formula, case, method, remark, result
clean (2 × 1) Si(001) surface, "band of the symmetric Si-H stretch of SiH2 bonded to C and Si (one mode per cell) at the reacting site after the step Si2H6(g) → Si2H5* + H* (at the two atoms of one dimer (bare Si and bare C)), 2.4 nm² cell", PBEsol, "not checked against measurements; the product may have lower forms; rough, from few k-points", "infrared intensity (per cell, summed over both in-plane directions) 2.3 km/mol"
amorphous Al2O3 with 7.2 OH per nm², "band of the bend of OH bonded to Al (the lower in wavenumber of 2 such; one mode per cell), 1.1 nm² cell", r²SCAN+rVV10, "not checked against measurements; one small patch, and a learned potential made the glass; less sure, as it couples to atoms that were held", "infrared intensity (per cell, field normal to the surface) 46 km/mol"
α-cristobalite SiO2(101) with a single-silanol density of 4.9 nm⁻², "band of the torsion of OH bonded to Hf (one mode per cell) at the reacting site before the step Hf-O-H* + HfCl4 → Hf-O-HfCl3* + HCl (earlier: HfCl4 binds at O-H and loses Cl as HCl, then H2O replaces the grafted group's Cl with OH, releasing HCl (three times)), 1.6 nm² cell", rev-vdW-DF2, "not checked against measurements; less sure, as it couples to atoms that were held", "infrared intensity (per cell, field normal to the surface) 17 km/mol"
β-Si3N4(0001) with NH2 and NH coverages of 6.0 and 6.0 nm⁻², "band of the rock of NH2 bonded to Si (the higher in wavenumber of 2 such; 4 modes per cell) at the reacting site after the step N-H* + MoCl5 → N-MoCl4* + HCl, 1.5 nm² cell", r²SCAN+rVV10, not checked against measurements; the product may have lower forms, "infrared intensity (per cell, field normal to the surface) 24 km/mol"
clean Ru(0001) surface, "band of the C-C stretch of CH bonded to two C and Ru (mixed with the bend of CH bonded to two C and Ru; the 3rd highest in wavenumber of 4 such; one mode per cell) at the reacting site after the step aniline → NHPh* + H* (aniline dissociates at a bond to H), 1.0 nm² cell", PBEsol, not checked against measurements; the product may have lower forms, "infrared intensity (per cell, field normal to the surface) 0.1 km/mol"